DFT results

Formula & Symmetry & System & Theory & Remark & Result & experiment \\
\hline
Sr2RhMoO6 & I4/m & - & r2SCAN+U & the magnetic order is undecided & total magnetic moment per atom 0.10 Bohr magnetons per atom & - \\
manganese aluminum silicide MnAlSi & P4/nmm & - & DFT-HSE06 & - & computed energy gap 2.18 eV & - \\
yttrium indium telluride Y2InTe4 & R-3m & (0001)-oriented surface & r2SCAN+rVV10 & - & surface energy σ 0.14 J/m2 & - \\
Ag4AsPSe6 & Cm & - & DFT-r2SCAN & - & total magnetic moment per atom 0.00 Bohr magnetons per atom & - \\
(110)-oriented BeSiO3 surface & Ibam & - & DFT-r2SCAN & - & surface energy σ 1.30 J/m2 & - \\
lithium niobium oxide LiNbO2 & R3m & temperature: 300 & DFT-HSE06 & - & HSE06 BTE lattice thermal conductivity κ_L in the best-conducting direction at 300 K 23.69 W/(m·K); isotopically pure mean κ_L at 300 K (HSE06, BTE) 17.85 W/(m·K); 4ph share of the total scattering rate of heat-carrying phonons at 300 K (HSE06 phonon BTE) 22.9 %; phonon mean-free-path at a normalised accumulated thermal conductivity of 0.5 at 300 K (Peierls–Boltzmann equation, HSE06) 24.7 nm; κ_ph(300 K) along a from HSE06 Boltzmann transport calculations 23.69 W/(m·K); lattice thermal conductivity κ_b at 300 K from HSE06 BTE calculations 23.69 W/(m·K) & - \\
cesium cadmium telluride Cs4CdTe3 & P213 & - & r2SCAN+rVV10 & - & bulk modulus 15 GPa & - \\
sodium platinum germanide Na2PtGe3 & P63/mmc & spin-orbit: if heavy & Eliashberg theory (on r2SCAN's linear response, with PBEsol's spin-orbit correction) & - & isotropic Eliashberg T_c 0.7 K; superconducting transition temperature from anisotropic Eliashberg theory in r2SCAN, including any correction for spin-orbit coupling 0.8 K; electron-phonon coupling constant 0.48; ω_log (r2SCAN, with any SOC correction) 11.6 meV; r2SCAN electronic specific heat coefficient γ, including any spin-orbit correction 4.84 mJ/(mol K²); clean-limit London penetration depth (r2SCAN, with any spin-orbit correction) 61 nm & - \\
zirconium nickel aluminum silicide ZrNi2Al4Si & I4/mmm & (116)-oriented surface, no spin & r2SCAN+rVV10 & - & surface energy σ 1.75 J/m2 & - \\
HfTa2As2Se & P-6m2 & - & DFT-r2SCAN & - & E_f -0.76 eV atom⁻¹ & - \\
Lu3Mg3Pt4Bi5 intermetallic & I-4m2 & - & HSE06, intrinsic part, bands filled at 300 K & - & HSE06 SHC 300 ħ/e S/cm; collinear spin Hall conductivity from HSE06 with spins parallel to the spin current 75 ħ/e S/cm & - \\
delafossite CuAlO2 & R-3m & temperature: 300 & r2SCAN+U & - & lattice thermal conductivity along the most conductive direction at 300 K (BTE, r2SCAN+U) 72.70 W/(m·K); r2SCAN+U BTE mean phonon thermal conductivity at 300 K neglecting phonon-isotope scattering 62.55 W/(m·K); relative weight of four-phonon processes in the scattering of heat-conducting phonons at 300 K (r2SCAN+U Boltzmann transport) 9.2 %; phonon mean free path at 50% cumulative lattice thermal conductivity at 300 K (BTE, r2SCAN+U) 81.6 nm; r2SCAN+U phonon thermal conductivity in the a direction at 300 K from Boltzmann transport theory 56.05 W/(m·K); b-axis κ_L at 300 K from the phonon BTE with r2SCAN+U 56.05 W/(m·K) & thermal conductivity = 3.5 W/(m K) (delafossite, 298 K) \\
YNiC2 & Amm2 & (211) surface, no spin & DFT-r2SCAN & - & surface energy σ 1.77 J/m2 & - \\
zincblende GeSi & F-43m & - & G₀W₀@r2SCAN (with r2SCAN's spin-orbit coupling added) & - & computed minimum direct band gap (G0W0+SOC) 2.89 eV; computed energy of the minimum direct gap above E_g in G₀W₀ with SO coupling 1.73 eV & - \\
MnW6O12 & R-3 & - & r2SCANh & - & E_f -1.97 eV atom⁻¹ & - \\
YRu2Sb & Fm-3m & temperature: 300 & Boltzmann equation in PET-MAD, on a structure that the potential relaxed and DFT didn't & - & phonon ⟨Γ/ω⟩ at 300 K (MLIP, BTE) 0.49 %; proportion of lattice thermal conductivity due to interband phonon tunnelling at 300 K (Boltzmann transport, machine-learned interatomic potential) 0.94 %; MLIP-BTE ratio of four-phonon to total scattering for heat-conducting modes at T = 300 K 12.9 %; phonon mean free path at 50% cumulative lattice thermal conductivity at 300 K (BTE, machine-learning potential) 21.9 nm & - \\
thallium tin bromide TlSn2Br5 & I4/mcm & (110)-oriented surface & r2SCAN+rVV10 & - & surface energy σ 0.26 J/m2 & - \\
lutetium scandium aluminum oxide Lu2ScAlO6 & P21/c & - & DFT-r2SCAN & - & volume per atom 10.9 Å³/atom & - \\
Pt2Ga2Al intermetallic & P-3m1 & (01-11)-oriented surface & DFT-r2SCAN & - & surface energy σ 1.07 J/m2 & - \\
lithium zirconium selenide LiZrSe2 & I41/amd & - & DFT-PBEsol & - & volume per atom 19.2 Å³/atom & - \\
LiNiGa2 intermetallic & Fm-3m & - & r2SCAN+rVV10 & - & bulk modulus 112 GPa & - \\
molybdenum telluride MoTe2 & P21/m & - & r2SCAN+rVV10 & - & total magnetic moment per atom 0.00 Bohr magnetons per atom & - \\
TlBa2Sr2V3O12 & I41/acd & temperature: 300 & Boltzmann equation in r2SCAN & - & isotropic average of the lattice thermal conductivity tensor at 300 K (Boltzmann transport, r2SCAN meta-GGA) 0.94 W/(m·K); lowest principal lattice thermal conductivity at 300 K from the phonon Boltzmann equation with r2SCAN force constants 0.94 W/(m·K); ratio of maximum to minimum directional lattice thermal conductivity at 300 K from the Boltzmann transport equation with the r2SCAN functional 1.01; mean relative phonon linewidth at 300 K (r2SCAN) 3.9 %; proportion of κ_L due to wave-like phonon tunnelling at 300 K (Boltzmann equation, r2SCAN) 48.76 % & - \\
GeSiAs2 & P2/m & - & DFT-r2SCAN & - & high-frequency dielectric constant ε_∞ (r2SCAN) 6.96 & - \\